First-principles data

At the rVV10 level, ScBr3 [R-3] shows a ΔH_f of -2.03 eV atom⁻¹. Experiment gives it a formation enthalpy of -743.1 kJ/mol (298 K).
At the HSE06 hybrid DFT level, RuFeO3 [Amm2] (remark: not the ground state; doubtful: it includes the strain energy of another functional's geometry) shows a ΔH_f of -1.19 eV atom⁻¹.
According to r²SCAN+D3(BJ)-ATM, VTa4MoC6 [P-3m1] has a ΔH_f of -0.56 eV atom⁻¹.
According to PET-OMat-S (machine-learned potential), Mo2Al [Cmcm] has a ΔH_f of -0.11 eV atom⁻¹.
According to mBEEF, Hf4PdAl [I422] has a ΔH_f of -0.39 eV atom⁻¹.
According to DFT-LDA, MgScV2N [P4/mmm] has a ΔH_f of -0.65 eV atom⁻¹.
At the vdW-DF3-opt2 level, Zn2Sn2AsBiSb2 [C2] shows a ΔH_f of -0.02 eV atom⁻¹.
At the r²SCAN+D3(BJ)-ATM level, InGa6As4Sb3 [Cm] shows a ΔH_f of -0.30 eV atom⁻¹.